Simulation summary

According to DFT-PBEsol, Sr6Te3S2Se [C2] has a longitudinal acoustic velocity (polycrystalline average) of 4.066 km/s, a polycrystalline shear wave velocity of 2.381 km/s and an elastic-constant Debye temperature T_D of 248.1 K.

According to DFT-PBEsol, Y6SbAs3Se2 [C2] has a longitudinal acoustic velocity (polycrystalline average) of 5.026 km/s, a polycrystalline shear wave velocity of 2.959 km/s and an elastic-constant Debye temperature T_D of 336.9 K.

According to DFT-PBEsol, NbTaW4 [Cmmm] has a longitudinal acoustic velocity (polycrystalline average) of 5.093 km/s, a polycrystalline shear wave velocity of 2.709 km/s and an elastic-constant Debye temperature T_D of 356.0 K.

At the DFT-PBEsol level, CdHgZn2Te4 [Cm] shows a longitudinal acoustic velocity (polycrystalline average) of 3.308 km/s, a polycrystalline shear wave velocity of 1.692 km/s and an elastic-constant Debye temperature T_D of 179.8 K.

According to DFT-PBEsol, Ti2NbAl3 [Cmmm] has a longitudinal acoustic velocity (polycrystalline average) of 6.972 km/s, a polycrystalline shear wave velocity of 3.913 km/s and an elastic-constant Debye temperature T_D of 515.3 K.

At the DFT-PBEsol level, Al5P3As2 [C2] shows a longitudinal acoustic velocity (polycrystalline average) of 6.868 km/s, a polycrystalline shear wave velocity of 3.835 km/s and an elastic-constant Debye temperature T_D of 458.1 K.

According to DFT-PBEsol, Nb3Ru6InGa2 [Immm] has a longitudinal acoustic velocity (polycrystalline average) of 6.116 km/s, a polycrystalline shear wave velocity of 3.263 km/s and an elastic-constant Debye temperature T_D of 441.9 K.

According to DFT-r2SCAN, CdPbSnS3 [Pmn21] has a longitudinal acoustic velocity (polycrystalline average) of 3.347 km/s, a polycrystalline shear wave velocity of 1.829 km/s and an elastic-constant Debye temperature T_D of 209.9 K.